Computed values

Within r2SCAN, the (1 1 0) facet of half-Heusler CoTiSb (8.3 Å thick layer) is found to have an electron affinity χ of 4.08 eV.
Within PBEsol, Zn6Se3TeS2 [P2] is found to have an average distance from Te to its 4 nearest neighbors of 2.610 Å and an average distance from S to its 4 nearest neighbors of 2.385 Å.